Within a mean-field microkinetic model on rev-vdW-DF2 (worse than guessing on published processes), thermal ALD of Ir on Ir(111) from Ir(CH2CHCHCH2)Cp, then chd (doses: 10 Pa for 2 s then 100 Pa for 10 s, with 5 s purges, chd: 1,3-cyclohexadiene) (remark: this model missed its lab check; the model has no sink for the precursor's carbon, so any that stays limits growth; no growth of Ir, with solid C favoured; that may be false, as this functional puts deposition too far uphill) is found to have a net Ir growth per cycle (200 °C) of 0.00 atoms/nm².